Calculated properties

SOGGA11 run on CaFe2Si2 (space group I4/mmm), uniaxially strained by -3% along [001], zero transverse strain finished: net moment = 0.00 μB per atom
r2SCAN meta-GGA run on SnReTe4 (space group C2/m) finished: net moment = 0.25 μB per atom